Calculated properties

transition-state theory on rev-vdW-DF2//r2SCAN+rVV10 gives the reaction CH3* + H* → CH4(g) (recombinative desorption) at two neighbouring rebonded atoms at a step's foot (Ge-CH3 and Ge-H) on otherwise Cl-saturated Si(001)(2×1) containing rebonded SB steps (in-plane supercell area 4.73 nm²) (remark: r2SCAN+rVV10 missed its lab check on barriers; a state with two lone dangling bonds may have a lower, spin-polarized form) a log10 of the rate constant of crossing the barrier in s⁻¹ (400 °C) of -2.5, a log10 of the rate constant of crossing the barrier in s⁻¹ (600 °C) of 1.1, a log10 of the rate constant of crossing the barrier in s⁻¹ (800 °C) of 3.4 and a log10 of the rate constant of crossing the barrier in s⁻¹ (1000 °C) of 5.0.
transition-state theory on HSE06-D3(BJ)//r2SCAN+rVV10 gives the reaction O-H* + ZnEt2 → O-ZnEt* + C2H6 (first ligand exchange) on hydroxylated monoclinic HfO2(-111) with 2.3×10¹⁴ cm⁻² terminal and 2.3×10¹⁴ cm⁻² bridging OH groups (in-plane supercell area 1.31 nm²) (remark: r2SCAN+rVV10 missed its lab check on barriers; a higher saddle may lie on the way) a log10 of the rate constant of crossing the barrier in s⁻¹ (from the adsorbed state, 100 °C) of 0.3, a log10 of the rate constant of crossing the barrier in s⁻¹ (from the adsorbed state, 200 °C) of 3.0, a log10 of the rate constant of crossing the barrier in s⁻¹ (from the adsorbed state, 300 °C) of 4.8 and a log10 of the rate constant of crossing the barrier in s⁻¹ (from the adsorbed state, 400 °C) of 6.0.
transition-state theory on r2SCAN+rVV10 gives the reaction O-SnMe3* + H2O → O-SnMe2(OH)* + CH4 (co-reactant's ligand exchange; following O-H* + SnMe4 → O-SnMe3* + CH4; the grafted Sn is bonded to one O of the surface) on amorphous InGaZnO4 surface bearing 6.9 OH groups per nm² (in-plane supercell area 1.16 nm²) (remark: this method missed its lab check on barriers; a lower path may exist; one patch of a glass that a learned potential made) a log10 of the rate constant of crossing the barrier in s⁻¹ (from the adsorbed state, 300 °C) of -0.9 and a log10 of the rate constant of crossing the barrier in s⁻¹ (from the adsorbed state, 400 °C) of 1.1.
transition-state theory on RPBE//r2SCAN+rVV10 predicts that the etch step (*N)2SiF2 + HF(g) + iPrOH(g) → (*N)SiF3 + *NH + CH3(CH(CH3)(OH))(g) (HF breaking the Si-N back bond, with iPrOH as the proton's relay; once the site has reacted with 1 HF; the site also has a dative bond to *NH2) on (0001) face of beta-Si3N4 carrying 6.0 NH2 and 6.0 NH groups per square nanometer (A_cell = 1.50 nm²) (remark: r2SCAN+rVV10 missed its lab check on barriers; a lower adsorbed state, with the proton already passed, may exist; a lower path may exist) has a log10 of the rate constant of crossing the barrier in s⁻¹ (from the adsorbed state, 25 °C) of -17.8, a log10 of the rate constant of crossing the barrier in s⁻¹ (from the adsorbed state, 250 °C) of -4.8 and a log10 of the rate constant of crossing the barrier in s⁻¹ (from the adsorbed state, 600 °C) of 2.2.
transition-state theory on HSE06-D3(BJ)//r2SCAN+rVV10 with a CCSD(T) cluster correction predicts that the reaction SiH3CH3(g) → SiH2CH3* + H* (dissociative adsorption) at two bonded surface atoms (bare Si and bare Si) on hydrogen-passivated silicon (110) surface outside the reaction site (in-plane supercell area 1.25 nm²) (remark: r2SCAN+rVV10 missed its lab check on barriers) has a log10 of the rate constant of crossing the barrier in s⁻¹ (from the adsorbed state, 800 °C) of 10.0 and a log10 of the rate constant of crossing the barrier in s⁻¹ (from the adsorbed state, 1000 °C) of 10.4.
transition-state theory on RPBE//r2SCAN+rVV10 gives the reaction H* + H* → H2(g) (recombinative desorption) at two neighbouring top atoms (Ga-H and Ga-H) on H-covered GaN(0001) (H on three top atoms in four, 1.05 nm² cell) (remark: r2SCAN+rVV10 missed its lab check on barriers) a log10 of the rate constant of crossing the barrier in s⁻¹ (700 °C) of 2.4, a log10 of the rate constant of crossing the barrier in s⁻¹ (900 °C) of 4.5 and a log10 of the rate constant of crossing the barrier in s⁻¹ (1100 °C) of 6.0.
transition-state theory on rev-vdW-DF2//r2SCAN+rVV10 predicts that the reaction O-SiH(NMe2)2* + H2O2 → O-Si(NMe2)2(OH)* + H2O (oxidant's insertion; following O-H* + SiH(NMe2)3 → O-SiH(NMe2)2* + HNMe2; the grafted Si is bonded to one O of the surface) on α-cristobalite SiO2(101) with 4.9 Q3 silanols (single Si-OH) per nm² (in-plane supercell area 1.63 nm²) (remark: not checked against measurements) has a log10 of the rate constant of crossing the barrier in s⁻¹ (from the adsorbed state, 300 °C) of 7.4 and a log10 of the rate constant of crossing the barrier in s⁻¹ (from the adsorbed state, 400 °C) of 8.3.
transition-state theory on rev-vdW-DF2//r2SCAN+rVV10 gives the reaction Ge2H6(g) → GeH3* + GeH3* (dissociative adsorption) at the two atoms of one dimer (bare Si and bare Si) on otherwise hydrogen-terminated silicon (001)-(2×1) with one carbon atom just below the adsorption site (in-plane supercell area 2.36 nm²) (remark: r2SCAN+rVV10 missed its lab check on barriers; a lower path may exist) a log10 of the rate constant of crossing the barrier in s⁻¹ (from the adsorbed state, 800 °C) of 8.1 and a log10 of the rate constant of crossing the barrier in s⁻¹ (from the adsorbed state, 1000 °C) of 8.7.
transition-state theory on HSE06-D3(BJ)//r2SCAN+rVV10 predicts that the reaction H* + H* → H2(g) (recombinative desorption) at neighbouring atoms of two dimers in one row (Si-H and Ge-H) on otherwise clean Si0.75Ge0.25(001)-(2×1) coherently strained to Si (−1.0% strain) (in-plane supercell area 2.36 nm²) (remark: r2SCAN+rVV10 missed its lab check on barriers; one random arrangement of the alloy) has a log10 of the rate constant of crossing the barrier in s⁻¹ (400 °C) of 1.3, a log10 of the rate constant of crossing the barrier in s⁻¹ (600 °C) of 4.0, a log10 of the rate constant of crossing the barrier in s⁻¹ (800 °C) of 5.8 and a log10 of the rate constant of crossing the barrier in s⁻¹ (1000 °C) of 7.0.
transition-state theory on r2SCAN+rVV10 predicts that the etch step *MoI2 + *I → MoI3(g) (the Mo is an adatom, and takes I from the terrace) on Mo(110) + 3.6 I nm⁻² (terrace) (1.12 nm² slab cell) (remark: not checked against measurements; a higher saddle may lie on the way; another form of the site takes a further ligand with no barrier; the products lie above the transition state) has a log10 of the rate constant of crossing the barrier in s⁻¹ (25 °C) of 8.7, a log10 of the rate constant of crossing the barrier in s⁻¹ (250 °C) of 10.2 and a log10 of the rate constant of crossing the barrier in s⁻¹ (600 °C) of 11.1.
transition-state theory on rev-vdW-DF2//r2SCAN+rVV10 gives the etch step *OH + *OH → *O + H2O(g) (H2O forming from OH and a neighbouring OH; once the site has reacted with 2 HF) on bare α-Al2O3(0001) (1.37 nm² cell) (remark: not checked against measurements; the initial surface may have a lower form; the products lie above the transition state) a log10 of the rate constant of crossing the barrier in s⁻¹ (25 °C) of -9.6, a log10 of the rate constant of crossing the barrier in s⁻¹ (250 °C) of 0.4 and a log10 of the rate constant of crossing the barrier in s⁻¹ (600 °C) of 5.8.
transition-state theory on r2SCAN+rVV10 gives the reaction SiH3CH3(g) → SiH2CH3* + H* (dissociative adsorption) at the two atoms of one dimer (bare Si and bare Si) on clean Si(001)-(2×1) with one top-layer Sb neighbour that is not bonded to the reaction site, at the nearest like site (in-plane supercell area 2.36 nm²) (remark: this method missed its lab check on barriers) a log10 of the rate constant of crossing the barrier in s⁻¹ (from the adsorbed state, 800 °C) of 10.7 and a log10 of the rate constant of crossing the barrier in s⁻¹ (from the adsorbed state, 1000 °C) of 10.9.
transition-state theory on r2SCAN+rVV10 gives the reaction O-GaEt2* + H2O → O-GaEt(OH)* + C2H6 (co-reactant's ligand exchange; following O-H* + GaEt3 → O-GaEt2* + C2H6; the grafted Ga is bonded to one O and one OH of the surface) on hydroxylated β-Ga2O3(010), with 5.8 terminal OH and 5.8 bridging OH per nm² (1.37 nm² cell) (remark: this method missed its lab check on barriers; a higher saddle may lie on the way; a lower path may exist; the barrier may be largely the molecule's release from another site) a log10 of the rate constant of crossing the barrier in s⁻¹ (from the adsorbed state, 400 °C) of 3.4.
transition-state theory on r2SCAN+rVV10 gives the reaction PH2C(CH3)3(g) → PHC(CH3)3* + H* (dissociative adsorption; PHC(CH3)3 goes to the Ga atom and H to the As atom) at a threefold atom at the trench's edge and the dimer atom that it bears (bare Ga and bare As) on clean GaAs(001)-β2(2×4) (2.55 nm² cell) (remark: this method missed its lab check on barriers) a log10 of the rate constant of crossing the barrier in s⁻¹ (from the adsorbed state, 400 °C) of 3.7, a log10 of the rate constant of crossing the barrier in s⁻¹ (from the adsorbed state, 550 °C) of 5.4 and a log10 of the rate constant of crossing the barrier in s⁻¹ (from the adsorbed state, 700 °C) of 6.6.
transition-state theory on HSE06-D3(BJ)//r2SCAN+rVV10 with a ωB97M-V cluster correction predicts that the etch step (*Ge)2GeF2 + HF(g) + H2O(g) → (*Ge)GeF3 + *GeH + H2O(g) (HF breaking the Ge-Ge back bond, with H2O as the proton's relay; once the site has reacted with 1 HF) on Ge(100)-(2×1):H with one H per dimer atom (A_cell = 1.28 nm²) (remark: r2SCAN+rVV10 missed its lab check on barriers; a lower path may exist) has a log10 of the rate constant of crossing the barrier in s⁻¹ (from the adsorbed state, 25 °C) of -18.0, a log10 of the rate constant of crossing the barrier in s⁻¹ (from the adsorbed state, 250 °C) of -5.4 and a log10 of the rate constant of crossing the barrier in s⁻¹ (from the adsorbed state, 600 °C) of 1.3.
transition-state theory on r2SCAN+rVV10 predicts that the etch step *TiF2 + *O + HF(g) + HF(g) → *TiF2-F + *O-H + HF(g) (HF splitting its H-F bond over TiF2 and O, with a second HF as the proton's relay) on fluorinated rutile TiO2(110), with 5.2 terminal F and 5.2 bridging F per nm² (at a site where one Ti atom starts bonded to O at 1.86, O at 1.90, O at 1.90, O at 2.02, F at 1.97, F at 1.97 Å, 1.15 nm² cell) (remark: not checked against measurements; sensitive to the slab's thickness; the surface is metastable, as it has a lower form) has a log10 of the rate constant of crossing the barrier in s⁻¹ (from the adsorbed state, 25 °C) of -5.4, a log10 of the rate constant of crossing the barrier in s⁻¹ (from the adsorbed state, 250 °C) of 1.3 and a log10 of the rate constant of crossing the barrier in s⁻¹ (from the adsorbed state, 600 °C) of 4.7.
transition-state theory on rev-vdW-DF2//r2SCAN+rVV10 gives the etch step *Al + *NH2 + HF(g) + H2O(g) → *Al-F + H2O(g) + NH3(g) (HF turning NH2 into NH3, with H2O as the proton's relay) on (NH2 + H)/AlN(10-10) (1 NH2 per top Al site, 1 H per top N site) (A_cell = 0.93 nm²) (remark: not checked against measurements) a log10 of the rate constant of crossing the barrier in s⁻¹ (from an intermediate, 25 °C) of 5.4, a log10 of the rate constant of crossing the barrier in s⁻¹ (from an intermediate, 250 °C) of 8.6 and a log10 of the rate constant of crossing the barrier in s⁻¹ (from an intermediate, 600 °C) of 10.3.
transition-state theory on RPBE//r2SCAN+rVV10 gives the etch step *WOF + *F → WOF2(g) (the W is an adatom, and takes F from the terrace) on W(110) + 3.5 F nm⁻² (terrace) (1.13 nm² slab cell) (remark: not checked against measurements; the products lie above the transition state) a log10 of the rate constant of crossing the barrier in s⁻¹ (25 °C) of 4.3, a log10 of the rate constant of crossing the barrier in s⁻¹ (250 °C) of 8.0 and a log10 of the rate constant of crossing the barrier in s⁻¹ (600 °C) of 9.9.
transition-state theory on r2SCAN+rVV10 predicts that the reaction SiH3CH3(g) → SiH2CH3* + H* (dissociative adsorption; SiH2CH3 goes to the Si atom and H to the Ga atom) at the two atoms of one dimer (bare Si and bare Ga) on clean Si(001)-2×1 (2.36 nm² cell) (remark: this method missed its lab check on barriers; a lower path may exist) has a log10 of the rate constant of crossing the barrier in s⁻¹ (from the adsorbed state, 800 °C) of 9.5 and a log10 of the rate constant of crossing the barrier in s⁻¹ (from the adsorbed state, 1000 °C) of 10.0.